DFT (PBE) predicts that Ta₃PdH₃ in Pmma has a magnetic moment per atom of 0.0 Bohr magnetons per atom. r2SCAN meta-GGA predicts that MgPo in P6₃mc has an average volume per atom of 37 Å^3/atom. r2SCAN+U predicts that Li2FeGeO4 in I212121 has a largest local moment of 3.33 Bohr magnetons, a magnetic polarization J of 0.00 T and a magnetic energy difference ΔE = E_other − EFM (lowest-energy other order) of -3 meV per magnetic atom. DFT (PBE) predicts that Na2LiTaO4 in P2/c has a formation energy from the elements of -2.4 eV/atom. an independent-particle absorption spectrum (r2SCAN, shifted to HSE06's gap) predicts that BiO₂ in C2/c (gap: HSE06, wavelength: 589, thickness: 500) has a theoretical blueshift of the optical absorption onset from the electronic band gap of 0.22 eV, a spread in the absorption edge across light polarizations of 0.40 eV, a linear absorption coefficient at a wavelength of 589 nm of 0.00 per μm, a maximum theoretical power conversion efficiency (PCE) of a solar absorber layer 500 nm thick of 15.3 %, a RI at 589 nm of 2.76 and a birefringence (λ = 589 nm) of 0.189. r2SCAN+U gives K₂NiF₅ in Cmc2₁ a density of 2.96 g cm⁻³ and an energy relative to competing phases of 31 meV atom⁻¹. r2SCAN meta-GGA gives Cs₃AlS₃ in C2/m a density of 3.51 g cm⁻³, an energy relative to competing phases of -34 meV atom⁻¹ and a cohesive energy of 3.57 eV/atom. DFT (PBE) gives hexagonal MnFeGe a magnetic moment per atom of 0.0 Bohr magnetons per atom.